First-principles data

With DFT-r2SCAN, we obtain for a Zn atom (bonded to 3 O and 2 H; to 4 O without the defect; 1.66 Å from the defect) at an O vacancy holding two H (charge 0; as two H on metals; the missing O was bonded to 2 Ga and 1 Zn; nearest metals Zn at 1.7 Å, Ga at 1.9 Å, Ga at 2.1 Å, Ga at 3.1 Å and Zn at 3.3 Å) in a-InGaZnO (In:Ga:Zn = 1:2:1) (remark: not checked against measurements; a learned potential made the glass; with the core hole its sign may differ) a Zn 1s binding energy shift in the initial-state approximation, relative to the Zn mean in the pristine film of 0.81 eV and an initial-state Zn 1s core-level shift (CLS) from the same atom's binding energy in the pristine structure of 0.68 eV. With ωB97X-D3(BJ), we obtain for an intermediate of the gas-phase ligand exchange Pt(CH3)3Cp + Zn(C2H5)2 → Pt(C2H5)(CH3)2Cp + Zn(C2H5)(CH3) (total spin 0, having both the existing and the new bonds) a separation of the zinc and carbon atoms between which the reaction forms a bond of 2.19 angstrom and a MBO of the Zn–C bond that forms in the reaction of 0.49. With optB88-vdW//rev-vdW-DF2, we obtain for the reaction Co(EtCp)2(g) + 5 HCHO(g) → Co(s) + 2 cyclo[C(CHCH3)CHCHCHCH](g) + 5 CO(g) + 6 H2(g) (remark: this method missed its lab check, putting depositions too far uphill) an electronic reaction energy ΔEr of 3.78 eV, a free energy of reaction, ΔGr, at 200 °C and a partial pressure of 1 bar for each gas of -1.82 eV, a free energy of reaction, ΔGr, at 300 °C and a partial pressure of 1 bar for each gas of -2.75 eV and a free energy of reaction, ΔGr, at 400 °C and a partial pressure of 1 bar for each gas of -3.69 eV. With CCSD(T)//PBE0-D3(BJ), we obtain for the gas-phase reaction Cu(OiPr) → Cu + OiPr (remark: not checked against measurements; the program warned about an electronic state) a bond strength as the dissociation enthalpy at T = 298 K of 279.7 kJ/mol. Calculations on a vacuum-separated ZrO2 (001) slab containing 6 cation layers and constructed from the monoclinic structure (space group P21/c) (2×1, bare, 1 Si for Zr per cell (54 Å²), dopants in the topmost cation layer) with r²SCAN+rVV10 (remark: not checked against measurements; the k-mesh can miss a band edge) yield a depth of the valence band maximum below the vacuum level of the face near the dopants of 7.87 eV, an ionization energy (IE) on the side opposite the dopants of 8.11 eV, a surface electron affinity on the side of the slab closer to the dopants of 3.61 eV, an EEA at the face opposite the dopant side of 3.85 eV and a theoretical VBM–CBM gap (counting any surface states) of 4.26 eV. Calculations on the bimolecular gas-phase exchange SiBr4 + TiCl4 → SiBr3Cl + TiBrCl3 with r²SCAN-D4//ωB97X-D3(BJ) (remark: not checked against measurements) yield a ΔHr(T = 298 K) of -6.6 kJ/mol. Calculations on an O atom (bonded to 2 Ga and 1 Zn; 3.55 Å from the defect) at an O vacancy holding two H (charge 0; as two H on metals; the missing O was bonded to 3 Ga; nearest metals Ga at 1.7 Å, Ga at 1.9 Å, Ga at 2.1 Å, Zn at 2.9 Å and Ga at 3.0 Å) in amorphous GaZnO_x (Ga/Zn = 5/1) with DFT-r2SCAN (remark: not checked against measurements; a learned potential made the glass; with the core hole its sign may differ) yield an O 1s binding energy shift in the initial-state approximation, relative to the O mean in the pristine film of 0.11 eV and an initial-state O 1s core-level shift (CLS) from the same atom's binding energy in the pristine structure of -0.17 eV. Calculations on the vacancy-N pair (V(In)–N(O)) in bixbyite In2O3 (Ia-3) (charge +1, spin 1/2, on the In site with 6 O at a mean 2.19 Å, about C1 symmetry, nucleus: In with 5 O at 2.09 to 2.24 Å, 3.45 Å from the atom with the most spin) with PBEsol on HSE06 geometries (remark: this charge is never the stable one; the isotropic part lacks core polarization) yield a Fermi contact hyperfine parameter a of ¹¹⁵In of 60.4 MHz and an axial component of the ¹¹⁵In hyperfine tensor, (A∥ − a_iso)/2 of 1.39 MHz. With DFT-PBEsol, we obtain for interstitial carbon atom at the 1/2⟨111⟩ edge dislocation in Nb (Im-3m) (Burgers vector b = 1/2⟨111⟩, ξ = ⟨112⟩, glide on (110), linear defect density of 1 per 8.0 Å) (remark: the same calculation in r2SCAN missed its lab check in other metals) a defect–dislocation binding energy, positive for attraction of 0.41 eV. Calculations on interstitial Ar in PtAl2 (Fm-3m) (most stable site, Ar takes a site of Pt and pushes that atom out, Ar next to 8 Al and 1 Pt, host Pt displaced off the lattice sites) with DFT-r2SCAN yield an energy quantum of the softest of the three localised argon vibrations with the host held fixed of 14 meV, a second-lowest of the three local vibrational mode energies of Ar (host atoms fixed) of 14 meV and a ħω_max of the three Ar modes (fixed host) of 21 meV. With DD-PBE0 on HSE06 geometries, we obtain for a C interstitial defect in β-Ga2O3 (C2/m) (charge +1, spin 1/2, about C1 symmetry, nucleus: O with 1 C at 1.34 Å and 2 Ga at 1.93 to 2.05 Å, 1.34 Å from the atom with the most spin) (remark: this charge is never the stable one; the sign means little, as η is near 1) an e²qQ/h for ¹⁷O of 7.34 MHz. With PBEsol on HSE06 geometries, we obtain for As on N's site next to B on Ga's site in wurtzite GaN (P63mc) (charge +1, spin 1/2, about Cs symmetry) a total net spin on arsenic atoms of 0.29 electrons, a total net spin on boron atoms of 0.06 electrons, a total net spin on gallium atoms of 0.08 electrons and a total net spin on nitrogen atoms of 0.56 electrons.